Simulation summary

formula & symmetry & case & method & calculated band gap [eV] & experiment \\
\hline
BaCo2F6(11-20) slab & P-31m, No. 162 & 8.0 Å thick film & HSE06 hybrid DFT & 4.81 & - \\
CdSe (cadmium(II) selenide) & P42/mnm, No. 136 & (001) slab, 8.6 Å thick film & HSEsol & 2.32 & bulk CdSe (phase not stated): band gap 1.8 eV (bulk value) \\
InAl3AsSb3 & Cm & (010) surface, 6.5 Å film & HSEsol & 0.64 & - \\
Zr3SiO(100) slab & Cmcm, No. 63 & 7.0 Å thick film & r²SCAN+SOC & 0.00 & - \\
Nb3Rh7(100) slab & C2/m, No. 12 & 20.6 Å thick film & DFT (PBEsol) & 0.00 & - \\
rock-salt ScN & Fm-3m & - & rSCAN & 0.32 & band gap 0.9 eV \\
ScPd6Ga2(010) slab & C2/m, No. 12 & 6.7 Å thick film & OFR2 & 0.00 & - \\
Ag2HgGeSeTe3 & Cm, No. 8 & - & vdW-DF2 & 0.00 & - \\
GaAlSeS & P3m1, No. 156 & two-dimensional (2D) nanosheet, 1L & HSE06+D3 & 2.88 & - \\
Ni2Al3 & I4/mmm, No. 139 & - & HISS & 0.00 & - \\
AcCuTeO6(11-20) slab & P312, No. 149 & 10.4 Å thick film & HSE06 hybrid DFT & 1.69 & - \\
Pd3S & Cmcm & (100) surface, 3.7 Å film & HSE06 hybrid DFT & 0.00 & - \\
Ba3ZnN2O(110) slab & P4/mmm, No. 123 & 14.4 Å thick film & HISS & 1.57 & - \\
Co2NiAl(100) slab & I-4m2, No. 119 & 7.3 Å thick film & DFT-LDA & 0.00 & - \\
InGa2B2N5 & P1, No. 1 & - & r2SCAN meta-GGA & 2.35 & - \\
La4Ti2N4Te3S & Amm2, No. 38 & - & DFT (PBEsol) & 0.00 & - \\